According to r²SCAN+rVV10, 3L-MoSe2 in the AbA/BcB/CaC configuration (site letters run upward, cations lowercase and anions uppercase, external field D/ε0 measured along the upward surface normal, nuclei fixed) (remark: not checked against measurements) has an out-of-plane electronic polarizability per unit area divided by ε_0 (slope of potential step vs. field) of 16.73 angstrom.
According to DFT (LDA), a 3-layer stack of H-MoTe2 in AbA BcB AbA stacking (sites lettered from the bottom, anions in capitals, in an applied vertical field D/ε0, positive upward, atoms held fixed) (remark: not checked against measurements) has an out-of-plane electronic polarizability per unit area divided by ε_0 (slope of potential step vs. field) of 18.98 angstrom.
At the DFT (LDA) level, a 3-layer stack of MoS2 in AbA CaC AbA stacking (sites lettered from the bottom, anions in capitals, in an applied vertical field D/ε0, positive upward, atoms held fixed) (remark: not checked against measurements) shows an out-of-plane electronic polarizability per unit area divided by ε_0 (slope of potential step vs. field) of 15.60 angstrom.
At the HSE06 on r²SCAN+rVV10 geometries level, 4L-WS2 in the AbA-BcB-AbA-BcB configuration (site letters run upward, cations lowercase and anions uppercase, external field D/ε0 measured along the upward surface normal, nuclei fixed) (remark: not checked against measurements) shows an out-of-plane electronic polarizability per unit area divided by ε_0 (slope of potential step vs. field) of 20.18 angstrom.